Computed values

compound & symmetry & method & DD-r²SCANH direct–fundamental gap difference E$_{g}$,dir − E$_{g}$ [eV] \\
\hline
FNaRaS & P4/nmm & DD-r²SCANH with spin-orbit coupling & 0.00 \\
CsInCl3 & Fm-3m & DD-r²SCANH with spin-orbit coupling & 0.62 \\
KLaO$_{2}$ (potassium lanthanum oxide) & R$\bar{3}$m & DD-r²SCANH with spin-orbit coupling & 0.00 \\
BKO$_{4}$Si & Cm & DD-r²SCANH & 0.07 \\
KNaLu2O4 & R-3m & DD-r²SCANH with spin-orbit coupling & 0.00 \\
RbAl(SeO4)2 & C2/m & DD-r²SCANH with spin-orbit coupling & 0.28 \\
K$_{2}$Li$_{4}$Te$_{3}$ (potassium lithium telluride) & P4/nmm & DD-r²SCANH with spin-orbit coupling & 0.00 \\
sodium metaborate (NaBO$_{2}$) & I$\bar{4}$2d & DD-r²SCANH & 0.27 \\
Sr3Pb2O7 & Cmc21 & DD-r²SCANH with spin-orbit coupling & 0.00 \\
Cs$_{2}$NiSb$_{2}$ (cesium nickel antimonide) & Cmcm & DD-r²SCANH with spin-orbit coupling & 0.06 \\
KTlF$_{4}$ (potassium thallium fluoride) & P2$_{1}$/m & DD-r²SCANH with spin-orbit coupling & 0.04 \\
half-Heusler LiMgP & F$\bar{4}$3m & DD-r²SCANH & 1.28 \\
AsBaNaO$_{4}$ & P3m1 & DD-r²SCANH with spin-orbit coupling & 0.00 \\
ClLaTe & P4/nmm & DD-r²SCANH with spin-orbit coupling & 0.00 \\
zinc sulfate (ZnSO$_{4}$) & Pnma & DD-r²SCANH with spin-orbit coupling & 0.09 \\
LiY$_{2}$CuTe$_{4}$ (lithium yttrium copper telluride) & P3m1 & DD-r²SCANH with spin-orbit coupling & 0.78 \\
monobasic lead sulfate (Pb$_{2}$O(SO$_{4}$)) & C2/m & DD-r²SCANH with spin-orbit coupling & 0.19 \\
BaO$_{3}$Sb & Fm$\bar{3}$m & DD-r²SCANH with spin-orbit coupling & 1.21 \\
potassium calcium chloride (KCaCl$_{3}$) & R3c & DD-r²SCANH & 0.00 \\
cubic perovskite lead hafnate & - & DD-r²SCANH with spin-orbit coupling & 0.00 \\
Li2SiF6 & P312 & DD-r²SCANH & 0.13 \\
Sr$_{2}$NiH$_{4}$ (strontium nickel hydride) & C2/c & DD-r²SCANH with spin-orbit coupling & 0.02 \\
Li5CuN2 & Pmmm & DD-r²SCANH with spin-orbit coupling & 0.23 \\
K$_{2}$MgCl$_{4}$ (potassium magnesium chloride) & I4/mmm & DD-r²SCANH & 0.26 \\
thallium(III) phosphate (TlPO$_{4}$) & Cmcm & DD-r²SCANH with spin-orbit coupling & 0.46 \\
KLiMgCl4 & I-4 & DD-r²SCANH & 0.00 \\
lithium tungstate-I & - & DD-r²SCANH with spin-orbit coupling & 0.02 \\
ClCu$_{2}$IN$_{2}$ & Pmn2$_{1}$ & DD-r²SCANH with spin-orbit coupling & 0.06 \\
Te3S9 & R3 & DD-r²SCANH with spin-orbit coupling & 0.31 \\
Br$_{2}$Pt$_{2}$Se & C2/c & DD-r²SCANH with spin-orbit coupling & 0.07 \\
tellurium disulfide (TeS$_{2}$) & C2 & DD-r²SCANH with spin-orbit coupling & 0.37 \\
BaCu$_{2}$ThSe$_{4}$ (barium copper thorium selenide) & Cm & DD-r²SCANH with spin-orbit coupling & 0.14 \\